* AuAg$_{5}$Te$_{8}$ (space group #82), neutral Au antisite on the Ag site (next to 4 Te), simulation box of 28 atoms: DFT (PBEsol) mean outward relaxation of the nearest neighbours around the defect -0.054 Å, displacement d$_{max}$ of the most displaced host atom 0.062 Å
* TiCoAl$_{4}$ (space group #38), neutral Al vacancy (site 2 of 4), simulation box of 36 atoms: r2SCAN meta-GGA mean outward relaxation of the nearest neighbours around the defect -0.027 Å, displacement d$_{max}$ of the most displaced host atom 0.245 Å
* V$_{2}$MoSi (space group #131), neutral Mo vacancy, simulation box of 32 atoms: r2SCAN meta-GGA mean outward relaxation of the nearest neighbours around the defect -0.010 Å, displacement d$_{max}$ of the most displaced host atom 0.171 Å
* LaY$_{3}$Te$_{4}$ (space group #65), neutral Te vacancy (next to 1 La and 5 Y), simulation box of 48 atoms: r2SCAN meta-GGA mean outward relaxation of the nearest neighbours around the defect -0.381 Å, displacement d$_{max}$ of the most displaced host atom 1.200 Å
* HfTiNi$_{2}$Si$_{8}$ (space group #1), neutral Si vacancy (site 7 of 8), simulation box of 36 atoms: r2SCAN meta-GGA mean outward relaxation of the nearest neighbours around the defect 0.037 Å, displacement d$_{max}$ of the most displaced host atom 0.102 Å
* ZrAuZn4 (space group P6/mmm), neutral Zr vacancy, 36-atom cell: r2SCAN meta-GGA mean outward relaxation of the nearest neighbours around the defect -0.078 Å, displacement d$_{max}$ of the most displaced host atom 0.089 Å
* ordered In$_{0.8}$Ga$_{0.2}$N (space group #160), neutral N vacancy (site 3 of 5), simulation box of 30 atoms: r2SCAN meta-GGA mean outward relaxation of the nearest neighbours around the defect -0.074 Å, displacement d$_{max}$ of the most displaced host atom 0.098 Å
* NaYCoWO$_{6}$ (space group #4), neutral Y vacancy, simulation box of 40 atoms: r2SCAN meta-GGA mean outward relaxation of the nearest neighbours around the defect 0.158 Å, displacement d$_{max}$ of the most displaced host atom 0.224 Å
* Ga$_{6}$PSb$_{5}$ (space group #156), neutral Ga vacancy (site 6 of 6), simulation box of 36 atoms: r2SCAN meta-GGA mean outward relaxation of the nearest neighbours around the defect -0.333 Å, displacement d$_{max}$ of the most displaced host atom 0.346 Å
* Yb$_{2}$MnS$_{4}$ thiospinel, neutral Yb vacancy, simulation box of 28 atoms: DFT (PBEsol) mean outward relaxation of the nearest neighbours around the defect 0.127 Å, displacement d$_{max}$ of the most displaced host atom 0.209 Å
* Mg$_{4}$IrPdGe$_{2}$ (space group #187), neutral Pd vacancy, simulation box of 32 atoms: r2SCAN meta-GGA mean outward relaxation of the nearest neighbours around the defect -0.109 Å, displacement d$_{max}$ of the most displaced host atom 0.109 Å
* TaNbO$_{5}$ (space group #5), neutral Nb vacancy, simulation box of 28 atoms: r2SCAN meta-GGA mean outward relaxation of the nearest neighbours around the defect -0.265 Å, displacement d$_{max}$ of the most displaced host atom 1.696 Å
* Cr$_{2}$FeRhN (space group #123), neutral Fe vacancy, simulation box of 30 atoms: DFT (PBEsol) (remark: doubtful) mean outward relaxation of the nearest neighbours around the defect -0.168 Å, displacement d$_{max}$ of the most displaced host atom 0.168 Å
* Ge$_{5}$Si$_{2}$C (space group #6), neutral C vacancy, simulation box of 32 atoms: r2SCAN meta-GGA mean outward relaxation of the nearest neighbours around the defect -0.251 Å, displacement d$_{max}$ of the most displaced host atom 1.726 Å
* Nb$_{2}$RuSi$_{2}$ (space group #12), neutral Nb vacancy, simulation box of 30 atoms: r2SCAN meta-GGA mean outward relaxation of the nearest neighbours around the defect -0.025 Å, displacement d$_{max}$ of the most displaced host atom 0.195 Å
* HgZn6Te7 (space group P1), neutral Te vacancy (site 2 of 7), 28-atom cell: r2SCAN meta-GGA mean outward relaxation of the nearest neighbours around the defect -0.106 Å, displacement d$_{max}$ of the most displaced host atom 1.010 Å
* Cr$_{4}$InAlC$_{2}$ (space group #187), neutral C antisite on the Al site, simulation box of 32 atoms: DFT (PBEsol) mean outward relaxation of the nearest neighbours around the defect -0.021 Å, displacement d$_{max}$ of the most displaced host atom 0.120 Å
* AuCu$_{5}$Sn$_{3}$Bi$_{3}$ (space group #156), neutral Sn antisite on the Cu site (site 5 of 5), simulation box of 36 atoms: r2SCAN meta-GGA mean outward relaxation of the nearest neighbours around the defect 0.187 Å, displacement d$_{max}$ of the most displaced host atom 0.224 Å
* La$_{2}$PdZnAs$_{2}$O$_{2}$ (space group #115), neutral La vacancy, simulation box of 32 atoms: r2SCAN meta-GGA mean outward relaxation of the nearest neighbours around the defect 0.277 Å, displacement d$_{max}$ of the most displaced host atom 0.284 Å
* Sc$_{4}$NiIn$_{3}$ (space group #123), neutral Sc vacancy (13-fold site), simulation box of 32 atoms: r2SCAN meta-GGA mean outward relaxation of the nearest neighbours around the defect 0.011 Å, displacement d$_{max}$ of the most displaced host atom 0.822 Å
* Hg$_{2}$NiTeO$_{6}$ (space group #148), neutral Te antisite on the Hg site, simulation box of 40 atoms: r2SCAN meta-GGA (remark: not the ground state) mean outward relaxation of the nearest neighbours around the defect 0.035 Å, displacement d$_{max}$ of the most displaced host atom 0.422 Å
* ScIn (space group #123), neutral Sc vacancy, simulation box of 32 atoms: r2SCAN meta-GGA mean outward relaxation of the nearest neighbours around the defect -0.051 Å, displacement d$_{max}$ of the most displaced host atom 0.117 Å
* Cs$_{2}$InCl$_{5}$ (space group #107), neutral Cl vacancy (1-fold site), simulation box of 32 atoms: r2SCAN meta-GGA mean outward relaxation of the nearest neighbours around the defect -0.498 Å, displacement d$_{max}$ of the most displaced host atom 0.498 Å
* Sc3InO (space group Pm-3m), neutral In vacancy, 35-atom cell: r2SCAN meta-GGA mean outward relaxation of the nearest neighbours around the defect 0.004 Å, displacement d$_{max}$ of the most displaced host atom 0.027 Å
* In5AlAs4Sb2 (space group P1), neutral As vacancy (site 4 of 4), 24-atom cell: r2SCAN meta-GGA mean outward relaxation of the nearest neighbours around the defect -0.160 Å, displacement d$_{max}$ of the most displaced host atom 0.677 Å
* ordered Sc$_{0.625}$In$_{0.375}$N (space group #47), neutral Sc vacancy (site 2 of 2), simulation box of 32 atoms: r2SCAN meta-GGA mean outward relaxation of the nearest neighbours around the defect 0.158 Å, displacement d$_{max}$ of the most displaced host atom 0.172 Å
* Sc$_{2}$GaAlN$_{4}$ (space group #12), neutral Ga vacancy, simulation box of 32 atoms: r2SCAN meta-GGA mean outward relaxation of the nearest neighbours around the defect 0.127 Å, displacement d$_{max}$ of the most displaced host atom 0.137 Å
* Pt3Te8 (space group R-3), neutral Pt vacancy, 33-atom cell: r2SCAN meta-GGA mean outward relaxation of the nearest neighbours around the defect -0.048 Å, displacement d$_{max}$ of the most displaced host atom 0.188 Å
* YbCoIn$_{5}$ (space group #123), neutral In vacancy (12-fold site), simulation box of 28 atoms: r2SCAN meta-GGA mean outward relaxation of the nearest neighbours around the defect -0.042 Å, displacement d$_{max}$ of the most displaced host atom 0.068 Å
* Zn$_{3}$GeSb$_{4}$ (space group #121), neutral Ge antisite on the Zn site (site 1 of 2), simulation box of 32 atoms: r2SCAN meta-GGA mean outward relaxation of the nearest neighbours around the defect 0.061 Å, displacement d$_{max}$ of the most displaced host atom 0.068 Å
* V6Ga2C (space group I4/mmm), neutral V-on-Ga antisite, 36-atom cell: r2SCAN meta-GGA mean outward relaxation of the nearest neighbours around the defect -0.019 Å, displacement d$_{max}$ of the most displaced host atom 0.103 Å
* BaPtZn (space group #194), neutral Pt vacancy, simulation box of 24 atoms: r2SCAN meta-GGA mean outward relaxation of the nearest neighbours around the defect 0.155 Å, displacement d$_{max}$ of the most displaced host atom 0.155 Å